Q: What does r²SCAN give for Zr at the Mo Σ3 (111) symmetric tilt GB with [1-10] tilt axis (bcc) (Mo-site substitution at the site of greatest compression, GB area per solute 0.69 nm²) (remark: this method missed its lab check)?
A: The E_seg relative to a substitutional site in bulk Mo (negative if bound) is 0.79 eV.